First-principles data

crystal & symmetry & case & method & remark & result \\
\hline
rhombohedral Sn$_{3}$Te$_{4}$ & R$\bar{3}$m, rhombohedral & ε$_{biax}$ = -0.75% in the (0001) plane & r2SCAN+rVV10 & - & V/N 32.7 Å3/atom \\
tetragonal ordered Mo$_{0.5}$W$_{0.5}$O$_{3}$ & P4mm, tetragonal & - & PET-MAD-S 1.6 (machine-learned potential) & - & V/N 14.1 Å3/atom \\
tetragonal PbS$_{2}$ & P4$_{2}$/nmc, tetragonal & - & MACE-MPA-0+D3(BJ) (machine-learned potential) & doubtful: it relaxed to a cell whose proportions differ from the given one's by over 8% & V/N 24.9 Å3/atom \\
trigonal W$_{5}$VN$_{6}$ & P3m1, trigonal & - & MACE-MPA-0 (machine-learned potential) & without LO-TO splitting & ω$_{max}$(Γ) 540 cm⁻¹ \\
tetragonal Sr$_{4}$Zn & I4/mmm, tetragonal & ε$_{biax}$ = -1.2% in the (100) plane & PET-OMAD-S (machine-learned potential) & - & V/N 41.0 Å3/atom \\
monoclinic ordered Sb$_{2}$Se$_{0.25}$S$_{1.25}$Te$_{1.5}$ & Pm, monoclinic & - & rev-vdW-DF2 & - & V/N 28.5 Å3/atom \\
orthorhombic NbTa$_{2}$Ge$_{2}$Si$_{4}$ & Fmm2, orthorhombic & - & PBEsol & - & Θ$_{D}$ (elastic) 528.2 K \\
cubic LaPd$_{4}$Ag & F$\bar{4}$3m, cubic & - & HSE06 & - & V/N 18.5 Å3/atom \\